Simulation summary

formula	space group	case	functional	remark	result
ScHf2Al3	Imma	-	HSE06	doubtful: it includes the strain energy of another functional's geometry	formation enthalpy -0.4 eV/atom
Hg2 Mg1 S5 Zn2	R3m	neutral interstitial O, relative to the pure elements, supercell of 30 atoms	r2SCAN	-	E_form -0.5 eV
Sc2TaB2	C2/c	-	r2SCAN	-	computed VBM–CBM gap 0.0 eV
Sr2Ca2Zn3	R-3m	-	HSE12	-	computed VBM–CBM gap 0.0 eV
Cd4 S4 Se1 Zn1	Imm2	(0 1 0) slab, 6.1-Å-thick slab	HSE06	-	computed minimum direct band gap 2.431 eV
As1 Ba1 Bi1 Mg2	Cm	-	PBEsol	-	atomic volume 30 Å³/atom
As1 Bi1 P1 Sn4	P2_1/m	-	r2SCAN	-	formation enthalpy 0.1 eV/atom
Cr2 Gd1 Si2	I4/mmm	-	r2SCAN	doubtful	formation enthalpy -0.4 eV/atom
As1 Au1 Te1	Pnma	neutral vacancy on the Te sublattice, 24 atoms/cell	revTPSS	-	DOS near E_F (about ±0.4 eV) 0.352 states/eV per atom
Fe1 Ir2 Pt1	I-4m2	-	r2SCAN	-	DOS near E_F (about ±0.4 eV) 0.769 states/eV per atom; spin polarization near E_F -7.11 %; maximum local spin moment 3.351 Bohr magnetons
Ni4AuAl3	P4/mmm	neutral Ni vacancy, 32-atom cell, from the pure elements	PBEsol	-	E_form 1.0 eV
C3 Ge2 Si4 Sn1	Imm2	-	rev-vdW-DF2	-	formation enthalpy 0.2 eV/atom
Co1 Ni2 Ru1	R-3m	(10-10) slab, 5.1-Å-thick slab	r2SCAN	doubtful: it includes the strain energy of another functional's geometry	E_surf 2.5 J m⁻²
Al1 Mg2 Pd1	P6_3/mmc	-	mBEEF	-	DOS near E_F (about ±0.2 eV) 0.310 states/eV per atom
KYRuH6	F-43m	neutral Y-on-Ru antisite, 72-atom cell	r2SCAN	doubtful: two programs disagree under PBEsol	maximum local spin moment 0.149 Bohr magnetons
N5 O2 Zr5	C2/m	neutral vacancy on the N sublattice (4-fold site), 36 atoms/cell	r2SCAN	-	average nearest-neighbor outward relaxation at the defect site 0.085 Å; max. displacement of host atoms 0.090 Å
Ag5 Cu3	R3m	-	EAM (force field)	-	softest optical mode frequency at q = 0 (negative if unstable) 31.78 cm^-1
stannite-type Cu2HgSnTe4	-	vanadium substituting for Hg, 1 of 4 replaced	r2SCAN	-	unit-cell parameter a 6.250 Å; unit-cell parameter c 12.32 Å; average distance from the impurity site to the 4 nearest atoms 2.693 Å; relative variation of the volume per atom -0.667 %
K2NiF4-type Ca2SiO4	I4/mmm	Co substituting for Si, 1 in 5	r2SCAN	-	net spin magnetization integrated over the cell 5 Bohr magnetons; maximum local spin moment 3.233 Bohr magnetons
Ir5CoAl4	-	(110) film, about 8 Å thick, with Rh for the outermost Co	HISS	doubtful	workfunction 5.1 eV
As1 In3 S2	Immm	(0 1 0) slab, 11.1-Å-thick slab	PBEsol	-	E_surf 0.4 J m⁻²
Se3 Tl2	C2/c	(0 1 0) slab, 6.3-Å-thick slab	WC	doubtful: it includes the strain energy of another functional's geometry	E_surf 0.2 J m⁻²
Ca1 N1 Rh1	P4_2/mmc	Ga substituting for Rh, 1 of 8 replaced	HSE06	-	DOS near E_F (about ±0.4 eV) 0.246 states/eV per atom
B2 Ir3 Y1	P6/mmm	-	HSE06	-	computed VBM–CBM gap 0.0 eV
TiTa5Ni2	P-4m2	-	HSE06	-	computed VBM–CBM gap 0.0 eV
S2 Sb1	C2/m	Bi substituting for Sb (site 2 of 2), 1 of 12 replaced	HSE06+D3(BJ)	-	computed largest energy gap near the Fermi level 1.537 eV; computed energy separation between the highest filled and lowest empty states 1.537 eV
Cu6Zn	R-3	Li substituting for Zn, 1 in 4	r2SCAN+SOC	-	DOS near E_F (about ±0.4 eV) 0.291 states/eV per atom
Ir1 Ni3 Ru4	P2/m	-	HSE12	-	DOS near E_F (about ±0.4 eV) 0.704 states/eV per atom
Ti2Ni2Al	P4/mbm	(100) surface, 6.7 Å film	HSE12s	-	workfunction 3.9 eV
In2 Pt9 W1	P4/mmm	neutral vacancy on the In sublattice, 24 atoms/cell	r2SCAN+SOC	-	DOS near E_F (about ±0.4 eV) 0.633 states/eV per atom
Ga1 Pd1 Y2	Fm-3m	neutral vacancy on the Pd sublattice, 32 atoms/cell	r2SCAN+SOC	-	DOS near E_F (about ±0.4 eV) 0.579 states/eV per atom
Al2 Se1 Te3 Zn1	P1	-	PET-OMat-S (machine-learned potential)	-	atomic volume 30 Å³/atom